With LDA, we obtain for Rb2AgIrCl6 [I4/m] a formation energy from the elements of -1.49 eV/atom.
Calculations on ZnSnBi₂ [I4̄2d] (-1.5% [001] uniaxial strain) with PET-OMat-S (machine-learned potential) (remark: without LO-TO splitting) yield a highest optical phonon frequency at Γ of 158 1/cm.
Calculations on cubic perovskite CsYbCl₃ (+0.8% [110] uniaxial strain) with GGA-PBEsol yield an energy relative to the unstrained structure of 0.186 meV atom⁻¹ and a uniaxial stress (+ tensile, − compressive) of 0.287 GPa.
With WC, we obtain for ZrVAg [P4/nmm] a N(E) within ~0.2 eV of EF of 0.876 states/eV per atom.